First-principles data

## C substituting for Si at the coincidence interface of Si-terminated CoSi2(111) with bcc Ta(110), substituting for Si 0.1 Å from the interface plane, one solute atom per 1.22 nm², matched at 5:8 surface cells, rotated by 24.7°, Ta strained by 0.5% and -1.5%
r2SCAN results
remark: not checked against measurements; an idealized interface, with no sites tried inside the Ta; the solute relaxes over 1 Å off that site
segregation energy from a substitutional site in bulk CoSi2 (negative if bound): -1.53 eV

## Mn substituting for Co at the coincidence interface of Si-terminated CoSi2(111) with Ru(0001), one solute atom per 0.86 nm², with Ru strained 2% and 2% to fit a 7:13 surface-cell match at 5.2° rotation
RPBE results
remark: not checked against measurements; an idealized interface, with no sites tried inside the Ru
segregation energy from a substitutional site in bulk CoSi2 (negative if bound) (most stable site): -0.84 eV

## P substituting for Co at the coincidence interface of Si-terminated CoSi2(111) with N-terminated wurtzite AlN(000-1), substituting for Co 1.1 Å from the interface plane, one solute atom per 1.10 nm², matched at 9:13 surface cells, rotated by 13.9°, AlN strained by 0.7% and 0.7%
r2SCAN results
remark: not checked against measurements; an idealized interface, with no sites tried inside the AlN
segregation energy from a substitutional site in bulk CoSi2 (negative if bound): -0.17 eV

## C replacing Si at the CoSi2(111)/graphene-bilayer coincidence interface (Si-terminated CoSi2), one solute atom per 1.10 nm², matched at 3:7 surface cells, rotated by 10.9°, graphene strained by 0.1% and 0.1%
r2SCAN+rVV10 results
remark: not checked against measurements; an idealized interface, with no sites tried inside the graphene
segregation energy from a substitutional site in bulk CoSi2 (negative if bound) (most stable site): -0.78 eV